Computed values

| compound | case | functional | remark | In 3d5/2 binding energy shift relative to the substrate peak [eV] |
|---|---|---|---|---|
| InP(110) (clean surface) | surface In atom (bonded to 3 P, and to O of the adsorbate; 0.4 Å below the adsorbate-free surface's top heavy atom) beside intact adsorbed RuO4, coverage 0.68 per nm² | PBEsol ΔSCF on r2SCAN+rVV10 geometries | its lab check passed, but had no case like this; partly dissociated, with a bond stretched by over 18%; at best metastable, as a reacted form is lower | -0.16 |